We ran hybrid DFT (HSE06) on Os2LuGe2 (I4/mmm, #139) and found that its formation energy from the elements is -0.42 eV per atom. We ran DFT (r2SCAN) on TaGeSe2 (P63/mmc, #194) and found that its mean atomic volume is 22.1 Å³/atom. When Ag3KRb2Sb2 (R-3m, #166) (+2% biaxial (10-10) strain at constant perpendicular cell length) is calculated with DFT (PBEsol), the E_strain is 3.530 meV/atom and the mean in-plane stress σ∥ (positive = tensile) is 0.868 GPa. When Mg2Hg2Zn3CdS8 (Pm) is calculated with DFT (PBEsol), the mean atomic volume is 22.2 Å³/atom. When Zn3Cd3SSe5 (Cm, #8) is calculated with MACE-MPA-0 (machine-learned potential), the K0 is 49 GPa. We ran DFT (PBEsol) on AlNi2V (P4/mmm, #123) (+2% biaxial (001) strain at constant perpendicular cell length) and found that its near-Fermi-level density of states (DOS, window half-width ≈ 0.2 eV) is 0.982 states/eV per atom, its average vF is 3.137 10⁵ m/s, its E_strain is 11.26 meV/atom and its mean in-plane stress σ∥ (positive = tensile) is 7.349 GPa. We ran DFT (PBEsol) on In3ZnAsTe4 (P1, #1) and found that its formation energy from the elements is -0.28 eV per atom. When AlNbO4 (Cmcm) (on the lattice of AlVO4) is calculated with SevenNet-l3i5 (machine-learned potential), the K0 is 109 GPa. When TiTaNiCu2 (P4/nmm) (-2.4% biaxial strain in the (110) plane) is calculated with DFT (r2SCAN), the strain component in the direction normal to (110) is 2.282 %. When CaSc2FeO6 (R-3) is calculated with hybrid DFT (HSE06), the maximum atom-resolved spin moment is 2.036 Bohr magnetons. We ran hybrid DFT (HSE06) on CoRhCaP2 (I-4m2, #119) and found that its total magnetic moment per atom is 0.28 μ_B/atom. We ran MACE-MPA-0 (machine-learned potential) on LaFeCuAl5 (Imm2) and found that its frequency of the lowest Γ-point optical mode (negative values denote imaginary frequencies) is 86.01 cm-1. When Al5NiWTa (Pmm2, #25) is calculated with DFT (r2SCAN), the D_calc is 7.897 g/cm^3, the average nearest-neighbor distance ⟨dNN⟩ is 2.631 Å, the lattice constant a is 3.691 Å, the unit-cell parameter b is 3.751 Å, the cell parameter along the c axis is 8.480 Å and the average distance from the W site to its 12 nearest neighbors is 2.746 Å. When Cu2SiSe3 (Cm, #8) (ordered Cm structure) is calculated with rSCAN (remark: doubtful: it includes the strain energy of another functional's geometry), the formation energy from the elements is -0.25 eV per atom. When V2ScB6 (P63/mmc, #194) is calculated with DFT (r2SCAN), the mean atomic volume is 8.4 Å³/atom. When InPt2Ti2Sb (I-42d, #122) (-1.2% isotropic strain within the (001) plane) is calculated with hybrid DFT (HSE06), the strain component in the direction normal to (001) is 1.333 %. We ran DFT (PBEsol) on Cu10AlCo (P-62m) and found that its near-Fermi-level density of states (DOS, window half-width ≈ 0.4 eV) is 0.572 states/eV per atom, its degree of spin polarisation around EF is -37.60 % and its maximum atom-resolved spin moment is 1.242 Bohr magnetons. When Au4Ti (I4/m, #87) (+2% biaxial (001) strain at constant perpendicular cell length) is calculated with optPBE-vdW, the theoretical bandgap is 0.00 eV. We ran DFT (r2SCAN) on HgPb3Te4 (P-1, #2) (ordered P-1 structure) (remark: doubtful: the gap is so narrow that the bands may be inverted) and found that its hole eff. mass (directional harmonic avg.) is 0.364 m₀. We ran DFT (PBEsol) on BiAgS2 (P4mm, #99) and found that its theoretical bandgap is 0.00 eV. As measured, BiAgS2 (phase not stated) has a band gap of 0.9 eV (reflectivity). When MoNb2Ta2P5 (P-6m2, #187) (ordering with P-6m2 symmetry, 13% of pairs unlike) is calculated with DFT (r2SCAN), the mean atomic volume is 15.6 Å³/atom. When CdPb3SSe3 (P4mm, #99) is calculated with DFT (r2SCAN), the formation energy from the elements is -0.64 eV per atom. When ordered Sn0.5Ge0.5Se2 (C2/m, #12) (in the unit cell of SnPtSe4) is calculated with rev-vdW-DF2, the near-Fermi-level density of states (DOS, window half-width ≈ 0.2 eV) is 0.401 states/eV per atom. When Bi2GeO5 (Cmc21, #36) (-3.6% [010] uniaxial strain) is calculated with DFT (PBEsol), the theoretical minimum direct band gap is 2.677 eV. In the lab, Bi2GeO5 (orthorhombic, Cmc21) shows an optical gap of 3.35 eV (powder, nanostructure, from absorption edge near 370 nm, nanosheet microflowers, UV-vis diffuse reflectance).